Computed values

Crystal & Case & Method & Bader charge of the Zn atom in the top layer [e] \\
\hline
clean GaSb(110) surface & reaction Zn (adatom) + Ga (top layer) → Zn (top layer) + Ga (adatom) (incorporation of an adatom), 1.58 nm² cell & r2SCAN+rVV10 & 0.34 \\